PBE run on rutile-type zirconium dioxide(001) slab (P42/mnm, tetragonal), d_slab = 6.5 Å finished: electron affinity = 2.5 eV; vs experimental value: ZrO2 (phase not stated): electron affinity = 2.07 eV
HSE03 run on thortveitite-type Mg2As2O7 (C2/m), (110) surface, 15.5 Å film finished: electron affinity = 3.9 eV
PBEsol run on Li4GeSiS6(010) slab (Cm, monoclinic), d_slab = 11.8 Å finished: electron affinity = 3.6 eV
PBE run on BiNaO2(001) slab (C2/c, monoclinic), d_slab = 9.6 Å finished: electron affinity = 2.6 eV
HSE06 run on Bi2Sb2Te3Se3, two-dimensional structure finished: electron affinity = 4.8 eV
vdW-DF-C09 run on Ba3GaN3 (P63/m), (0001) surface, 11.4 Å film finished: electron affinity = 1.7 eV
WC run on Al2GeSiO7(010) slab (Cm, monoclinic), d_slab = 11.8 Å finished: electron affinity = 4.1 eV
PBE run on TeCrO6 (Pm), sheet, 2 layers (remark: doubtful) finished: electron affinity = 7.0 eV